Simulation summary

With PET-MAD-S 1.6+D3(BJ) (machine-learned potential), we obtain for rhombohedral Sb2SSeTe (R3m) (-2.25% (0001) biaxial strain, out-of-plane dimension fixed) a lowest ω_opt(Γ) (< 0 if imaginary) of 46.00 1/cm.
Calculations on trigonal TaTiCrN3 (P3m1) with PET-OMat-S (machine-learned potential) yield a lowest ω_opt(Γ) (< 0 if imaginary) of 68.19 1/cm.